DFT results

We ran DFT (LDA) on monoclinic (P21/c) Hf0.5Zr0.5O2 with Y on 6.25% of the cation sites, compensating vacancies on 1.56% of the O sites and uncompensated vacancies on 1.56% of the O sites (stress-free, one quasi-random Hf15Zr15Y2O62 cell) (remark: not checked against measurements) and found that its minimum pseudocubic lattice parameter is 5.094 Å, its b_pc (a_pc ≤ b_pc ≤ c_pc) is 5.168 Å and its longest edge of the pseudocubic cell is 5.247 Å.

We ran DFT (LDA) on Fe-doped wurtzite AlN with Fe on 4.17% of cation sites (relaxed lattice parameters and positions (zero stress), one Al₄₆Fe₂N₄₈ SQS, no configurational averaging) (remark: not checked against measurements) and found that its a-axis lattice parameter is 3.092 Å and its unit-cell parameter c is 4.951 Å.

When the etch step *CoF + *F → CoF2(g) (the Co is an adatom, and takes F from the terrace) on Co(0001) with 4.8 F per nm² on its terrace (0.84 nm² cell) is calculated with RPBE//r2SCAN+rVV10 (remark: not checked against measurements; the initial surface has a lower form; the open-shell product is less sure), the ΔE_rxn (to separated products) is 1.58 eV.

When interstitial Sc in diamond cubic Si (space group Fd-3m) (charge 0, spin 3/2, about Td symmetry, nucleus: Si with 4 Si at 2.35 Å, 9.73 Å from the atom with the most spin, mean of 12 alike) is calculated with DFT-HSE06 (remark: the ground state is unsure; sensitive to the k-mesh), the net unpaired spin inside the atomic Voronoi polyhedron is 0.003 electrons and the s-orbital spin population in the atom's PAW sphere is 0.001 electrons.

When the etch step *NbBr3 + *Br → NbBr4(g) (the Nb is an adatom, and takes Br from the terrace) on Nb(110) + 0.8 Br nm⁻² (terrace) (A = 1.23 nm² per surface cell) is calculated with r2SCAN+rVV10 (remark: the open-shell product is less sure), the zero-point correction to the reaction energy to the separated products is -0.02 eV.

When Si (Fd-3m) with N on 3.12% of the Si sites (1.5×10²¹ cm⁻³) (periodic array of neutral dopants, at the undoped r2SCAN lattice, site symmetry 3m) is calculated with DFT-r2SCAN (remark: not checked against measurements; another form is close in energy, and other methods may prefer it), the calculated lattice-strain component of ΔE_g upon doping is -0.048 eV.

We ran r2SCAN+rVV10 on the Ruddlesden-Popper phase Sr₂TiO₄ ((001) film coherently strained to SrVO₃, space group I4/mmm) (remark: not checked against measurements) and found that its effective number of neighbours coordinating titanium is 5.9, its maximum displacement of titanium atoms from their ideal sites is 0.00 Å and its maximum displacement of oxygen atoms from their ideal sites is 0.04 Å.

When single Li atom on freestanding monolayer 1H-MoSe₂ with an O_Se substitutional defect in the upper face is calculated with rev-vdW-DF2 on r2SCAN+rVV10 geometries (remark: the same calculation in r2SCAN+rVV10 missed its lab check), the binding strength at the deepest site, measured from the isolated atom (positive if bound) is 1.97 eV, the E_TS (through-sheet penetration, free atom = 0) is 1.91 eV, the energy at the global minimum site vs. adatom on the pristine sheet is -0.57 eV and the energy of the penetration transition state referenced to the adatom on the pristine sheet is 3.31 eV.

We ran r2SCAN+rVV10 on an O atom (bonded to Mo; accepting an H bond from O) of intact adsorbed MoO2Cl2 on amorphous HfO₂ with 6.7 OH groups/nm² (adsorbed at a surface density of 0.84 × 10¹⁴ per cm²) (remark: one small patch, and a learned potential made the glass) and found that its oxygen–molybdenum bond length is 1.69 Å, its length of the hydrogen bond accepted from oxygen, measured between H and the acceptor is 1.99 Å and its vertical distance above the highest heavy atom of the adsorbate-free surface is 0.2 Å.

We ran transition-state theory on rev-vdW-DF2//r2SCAN+rVV10 on the reaction Si(OH)(OtBu)3 → Si(OH)(OtBu)2* + OtBu* (Si(OH)(OtBu)3 = tris(tert-butoxy)(hydroxy)silane) on Ru(0001) (clean surface) (at a gas pressure of 10 Pa, in a 1.01 nm² simulation cell) (remark: this method missed its lab check on sticking probabilities; crowded by its periodic images; the product can fall back, so it assumes a further step that takes 1 s) and found that its log10 of the site-normalised net rate (s⁻¹) at 150 °C, parallel reactions not considered is 4.2, its log10 of the site-normalised net rate (s⁻¹) at 250 °C, parallel reactions not considered is 3.8, its log10 of the site-normalised net rate (s⁻¹) at 350 °C, parallel reactions not considered is 0.9 and its log10 of the site-normalised net rate (s⁻¹) at 450 °C, parallel reactions not considered is -1.4.

We ran DFT-HSE06 on trivalent Si center back-bonded to two Si atoms and one O atom near the Si(001)/SiO₂ interface (1.2 Å into the Si from interface 1, total charge 0, reaction: Si• + H2 → Si-H + H) (remark: one path at one site in one model; the released atom ends up bonded, not free; this method missed its lab check) and found that its E_a,fwd is 0.87 eV, its activation energy for the reverse reaction, E_a,r is 1.27 eV and its reaction energy is -0.40 eV.

We ran DFT-r2SCAN on an O atom (bonded to 2 In and 1 Ga; 2.90 Å from the defect) at interstitial H (charge -1; as H on metal; nearest metals Ga at 1.5 Å, Ga at 2.5 Å, Zn at 2.8 Å, Ga at 3.3 Å and Ga at 3.4 Å) in low-density amorphous structure of InGaZnO₄ at 5.53 grams per cubic centimetre (remark: such values missed their lab check; a learned potential made the glass; usually not the lowest form at this charge; includes a lasting rearrangement of the glass) and found that its ¹⁷O QCC (C_Q) is 4.38 MHz and its quadrupolar asymmetry parameter η_Q is 0.70.

When gaseous Mo(CH2CHCHCH2)3 (10 Pa in N₂ diluent (100 Pa)) is calculated with unimolecular rate theory on PBE0-D3(BJ) (remark: the same calculation in ωB97M-V missed its lab check on main-group rates; the fastest channel needs a change of spin, so may be far slower; a ground state's spin is unsure), the log10 of the upper limit to the total single-step unimolecular decomposition rate in s⁻¹ at 100 °C is -0.4, the log10 of the upper limit to the total single-step unimolecular decomposition rate in s⁻¹ at 200 °C is 4.0, the log10 of the upper limit to the total single-step unimolecular decomposition rate in s⁻¹ at 300 °C is 5.9, the log10 of the upper limit to the total single-step unimolecular decomposition rate in s⁻¹ at 400 °C is 6.5 and the T(k_tot,upper = 0.01 s⁻¹) for one-step unimolecular decomposition is 75 °C.

When the wurtzite polymorph of GaN ((0001)-oriented film, ε = -1% (biaxial), monodomain) is calculated with DFT-PBEsol (remark: not checked against measurements), the piezoelectric coefficient e33 is 0.65 C m⁻², the piezoelectric coefficient e31 is -0.53 C m⁻², the piezoelectric coefficient e15 is -0.35 C m⁻² and the e31,f is -0.69 C m⁻².

When SiH2(NMe2)2 adsorbed on bare Cu(111) (coverage 1.14 per nm², intact) is calculated with r2SCAN+rVV10 (remark: this method missed its lab check), the adsorption energy, defined as E(adsorbate/surface) − E(surface) − E(free adsorbate) is -1.53 eV.

We ran r2SCAN+rVV10 on F-substituted a-Al₂O₃ (initially bare, 9.9 O nm⁻² replaced, 2 F for each) (A = 1.11 nm² per surface cell) (remark: a rebuilt layer, which a real surface needn't reach; from a provisional projection; one patch of a glass that a learned potential made; the slab may be too thin) and found that its mean ICOHP per F–Al bond, added F with 2 Al neighbours is -5.20 eV and its mean fluorine–aluminum bond order (ICOBI) for added fluorine bound to 2 Al is 0.38.

We ran PBEsol ΔSCF on r2SCAN+rVV10 geometries on a surface O atom (bonded to Si, and to C of the adsorbate; 1.9 Å below the adsorbate-free surface's top heavy atom) beside reacted hexafluorobutadiene (inserted into a surface Si-O bond) on dehydrated a-SiO₂ (strained, exposed Si sites, 1.4 free OH nm⁻²) (adsorbed at a surface density of 0.69 × 10¹⁴ per cm²) (remark: its lab check passed, but had no case like this; one small patch, and a learned potential made the glass; the surface is metastable, as it has a lower form; other products may be lower) and found that its O 1s XPS binding energy referred to the vacuum level of the surface before adsorption and calibrated to a single measured peak is 539.10 eV and its O 1s core-level shift with respect to the substrate line is 0.92 eV.

We ran G₀W₀@r2SCAN + r2SCAN relaxation energies on La on C's site in C (space group Fd-3m) (remark: not converged with the cell's size; less sure for a partly filled d or f shell; the host's gap may be too narrow; not checked against measurements) and found that its (+/0) defect level above the top of the valence band is 2.48 eV and its (0/-) defect level above the top of the valence band is 3.22 eV.

We ran DFT-PBEsol on Co_2/Si₀.₅Ge₀.₅(100)-(2×1) with each surface dimer atom capped by one H (lowest-energy configuration found, surface reaction allowed) (remark: the same calculation in r2SCAN+rVV10 missed its lab check; an atom lies within the surface; includes the cost of raising sunken adatoms to the surface; it reacts with the surface, and a lower structure may well be missing) and found that its cluster binding energy per atom vs. separated adatoms on the surface (positive = bound) is 0.31 eV.

We ran r2SCAN+rVV10 on the reaction MoCl5 → MoCl4* + Cl* at a full inhibitor layer of pinacolborane (bound by HBpin → BC6H12O2* + ½ H2; 2.6 per nm²) on Mo(110) (clean surface) (slab cell with a surface area of 1.54 nm²) (remark: not checked against measurements; an unconfirmed saddle) and found that its TS energy relative to separated reactants is -0.67 eV.

We ran ωB97M-V/SMD//B3LYP-D4 with no outer waters on aqueous [MoCl3(OH)(H2O)2] (octahedral, triplet) and found that its q_IAO(Mo) is 1.41 e, its average intrinsic atomic orbital (IAO) charge per Cl ligand is -0.49 e, its ⟨q_IAO⟩ of the H₂O ligands is 0.17 e, its hydroxide ligand IAO charge is -0.28 e, its intrinsic atomic orbital (IAO) charge of the most positive hydrogen is 0.443 e and its Mo atomic spin density is 1.86.

When antipolar Pbca-ZrO₂ with 6.25% of the host cations replaced by strontium and 3.12% of the oxygen sites left vacant to compensate (relaxed lattice parameters and positions (zero stress), one Zr₃₀Sr₂O₆₂ SQS, no configurational averaging) is calculated with r2SCAN+rVV10 (remark: not checked against measurements), the minimum pseudocubic lattice parameter is 5.070 Å, the b_pc (a_pc ≤ b_pc ≤ c_pc) is 5.161 Å and the longest edge of the pseudocubic cell is 5.238 Å.

When an oxygen divacancy (V(O)–V(O)) in HfZrO₄ (space group Pc) (polar orthorhombic phase, Hf and Zr in alternate (001) planes, charge 0, on the O site with 2 Hf at 2.12 to 2.24 Å and 2 Zr at 2.15 to 2.26 Å, atom: Zr with 5 O at 2.03 to 2.24 Å, 2.1 Å from the defect) is calculated with DFT-r2SCAN (remark: the vacancy's electrons may be shared out unevenly), the net Bader charge on Zr in the ground state is 1.87 e and the defect-induced change in the Bader charge on zirconium is -0.80 e.

When a-Si₃N₄ with mixed NH₂/NH termination (restructured, HF uptake of 1.7 molecules nm⁻²) (A = 1.16 nm² per surface cell) is calculated with r2SCAN+rVV10 (remark: a rebuilt layer, which a real surface needn't reach; from a provisional projection; one patch of a glass that a learned potential made), the mean ICOHP per H–N bond, added H with 1 N neighbours is -8.87 eV and the mean hydrogen–nitrogen bond order (ICOBI) for added hydrogen bound to 1 N is 0.87.

We ran DFT-r2SCAN on an O atom (bonded to 3 Ga and 1 Zn; 3.76 Å from the defect) at interstitial H (charge -1; as H on metal; nearest metals In at 1.9 Å, In at 2.0 Å, Ga at 2.8 Å, Ga at 3.0 Å and In at 3.3 Å) in amorphous 2:2:1 indium-gallium-zinc oxide (remark: such values missed their lab check; a learned potential made the glass; usually not the lowest form at this charge; the sign means little, as η is near 1) and found that its ¹⁷O QCC (C_Q) is 1.85 MHz and its quadrupolar asymmetry parameter η_Q is 0.90.

When the aqueous reaction HF + H14OSi9 (SMILES O[Si]12[SiH2][SiH]3[SiH2][SiH]([SiH2][SiH]1[SiH2]3)[SiH2]2) → H15FOSi9 (SMILES O[Si]1(F)[SiH2][SiH]2[SiH2][SiH]([SiH3])[SiH2][SiH]1[SiH2]2) (1 M undissociated species in pure water, implicit solvent only) is calculated with DLPNO-CCSD(T)/CBS//B3LYP-D4 plus ωB97M-V/SMD solvation (remark: checked against only a few measurements; the continuum hydrates HF too weakly), the ΔG_rxn at 25 °C is -94.1 kJ/mol.

We ran ωB97M-V//ωB97X-D3(BJ) on the electron-impact fragmentation of TaF₅(PH₃) gas into the cation TaF₄(PH₃)⁺ and the atomic anion F⁻ (remark: not checked against measurements) and found that its thermodynamic threshold energy at 0 K is 9.46 eV.

We ran HSE06 on r2SCAN+rVV10 geometries on polar orthorhombic (Pca21) Hf₀.₅Zr₀.₅O₂ with Y on 6.25% of the cation sites and F on 3.12% of the anion sites (zero pressure, single Hf₁₅Zr₁₅Y₂O₆₂F₂ SQS realization, lowest switching path found with all atoms free to move independently, 32 f.u.) and found that its calculated E_gap (at the transition state) is 5.76 eV.

We ran ωB97M-V//ωB97X-D3(BJ) on the gas-phase dissociation Ir(O)H2⁺ → Ir(O)H + H⁺ (remark: not checked against measurements) and found that its ΔE of dissociation at 0 K is 7.24 eV.

We ran PBE0-D3(BJ)//ωB97X-D3(BJ) on the gas-phase protolysis Pt(MeCp)(CH3)3 + CH3CH(CH3)OH → Pt(CH3CH(CH3)O)(MeCp)(CH3)2 + CH4 (remark: the same calculation in ωB97M-V missed its lab check on activation energies) and found that its activation enthalpy at 298 K relative to the separated reactants on the singlet surface is 166.4 kJ/mol.

When an O atom (bonded to 3 In; to 3 In and 1 Zn without the defect; 3.07 Å from the defect) at an O vacancy holding two H (charge +2; as one H on metal and a hydroxyl; the missing O was bonded to 2 In and 1 Zn; nearest metals Zn at 1.9 Å, In at 2.0 Å, In at 2.3 Å, In at 3.2 Å and In at 3.4 Å) in amorphous In-Zn-O with In:Zn = 1:1 is calculated with HSE06 on r2SCAN geometries (remark: such values missed their lab check; a learned potential made the glass), the ¹⁷O QCC (C_Q) is 5.55 MHz.

When dissociative electron attachment to gas-phase RhOI₂ yielding O⁻ and RhI₂ is calculated with B2GP-PLYP-D3(BJ)//ωB97X-D3(BJ) (remark: not checked against measurements; a ground state's spin is unsure), the thermodynamic threshold energy at 0 K is 2.97 eV.